Calculated properties

rev-vdW-DF2 gives the band of the Si-O stretch of OH bonded to Si (mixed with the bend of OH bonded to Si; motion of the slab's own bonds; one mode per cell) at the reacting site after the step O-MoOCl3* + H2S → O-MoOCl2(SH)* + HCl (earlier: MoOCl4 binds at O-H and loses Cl as HCl) on α-cristobalite SiO2(101) with 4.9 single silanols per nm² (1.6 nm² cell) (remark: not checked against measurements; the product may have lower forms) an infrared band strength per cell for out-of-plane polarisation of 5.2 km/mol.